According to DFT-LDA, a slab model of the (001) surface of WNiSi (tungsten nickel silicide) (~10 Å thick, indexed on the ordered crystal's axes) has a theoretical bandgap energy of 0.0 eV.